DFT results

monoclinic Hg2Zn2BeTe5 (Pm)
functional: LC-ωPBE
remark: doubtful: it includes the strain energy of another functional's geometry
energy of mixing from BeZn4Te5 and BeHg4Te5 in the R3m structure: 2.381 meV/atom